| Crystal | Case | Functional | Remark | Absolute IR intensity A per cell (E-field perpendicular to the surface) [km/mol] |
|---|---|---|---|---|
| hydroxylated h-La<sub>2</sub>O<sub>3</sub>(0001) (10.0 OH nm⁻²) | band of the O-H stretch of OH bonded to three La (3 modes per cell) at the reacting site before the step O-H* + HfCl4 → O-HfCl3* + HCl, cell area 1.2 nm² | r2SCAN+rVV10 | not checked against measurements; one of several forms of this termination | 20 |